Simulation summary

| Formula | Symmetry | Method | Remark | E_mix (ref. InGa4P4Sb and InGa4N4Sb, both Imm2) [meV atom⁻¹] |
|---|---|---|---|---|
| monoclinic InGa4P3NSb | Cm, No. 8 | r²SCAN | doubtful: the cell and its end members may not have kept one structure | 83.67 |